First-principles data

MoB3 [R-3m] | SevenNet-0 (machine-learned potential) | elastic constant C44: 104.0 GPa | Poisson's ratio from the Hill-averaged bulk and shear moduli: 0.323 | longitudinal wave velocity of the polycrystalline aggregate: 8.542 km/s | transverse acoustic velocity vT in polycrystalline form: 4.364 km/s | Debye temperature from elastic constants: 693.5 K
Cd4Te3Se [P-43m], ε_biax = -1.6% in the (001) plane | B3LYP | calculated direct band gap: 1.655 eV